DFT results

Task: estimate the PET-OMat (a learned potential that was trained on PBE), at its own relaxed structure and not DFT's result for rock-salt RbBr [Fm-3m].
Answer: E_form -1.77 eV/atom
In the lab, RbBr (Fm-3m) shows a formation enthalpy of -394.6 kJ/mol (cubic, 298 K).

Q: What does GGA-PBEsol give for monoclinic NiP2 [C2/c]?
A: The E_form is -0.43 eV/atom.
In experiments on it, the formation enthalpy is -40 kcal/mol (298 K).

Task: estimate the GGA-PBE result for α-quartz germanium(IV) oxide [P3_121].
Answer: E_form -1.58 eV/atom
In the lab, GeO2 (P3121) shows a formation enthalpy of -1.917 eV/atom (hexagonal).

Task: estimate the PBE0 result for LiSn2As2 [R-3m].
Answer: E_form -0.25 eV/atom

Task: estimate the B3LYP result for ZnSc2S4 [Fd-3m].
Answer: E_form -1.89 eV/atom

Q: What does r2SCAN+rVV10 give for D022 VNi3?
A: The E_form is -0.23 eV/atom.

Task: estimate the LDA result for YAuGe [P6_3mc].
Answer: E_form -0.94 eV/atom

Q: What does PBE+D3 give for 1T-vanadium(IV) selenide?
A: The E_form is -0.69 eV/atom.